First-principles data

[ωB97X-D3(BJ)] the gas-phase oxidative addition Mo(CH2CHCHCH2)2 + CH4 → MoH(CH2CHCHCH2)2(CH3): Hirshfeld charge on the Mo in the first reactant = 0.45 e, C-H distance (reacting bond in the second reactant) = 1.10 Å, C-H Mayer bond order (reacting bond in the second reactant) = 1.00, Hirshfeld charge on the C in the second reactant = -0.17 e